Calculations on C on P's site in ZnP4 (space group P41212) (site 8b at 0.07 0.68 0.8, in the growth that favours it most) with r2SCAN with HSE06 band edges (remark: further charges may be stable) yield a formation energy at the VBM for charge state 0 of 1.88 eV and a formation energy at the VBM for charge state -1 of 2.43 eV.
Calculations on Sn on the Ga site in monoclinic Ga₄O₈Si (space group C2/m, #12) (Wyckoff position 4i (0.24, 0, 0.64), at the chemical potential limit that most favours the defect) with r2SCAN with HSE06 band edges (remark: further charges may be stable) yield a formation energy at the VBM for charge state +1 of -2.38 eV and a formation energy at the VBM for charge state -1 of 7.01 eV.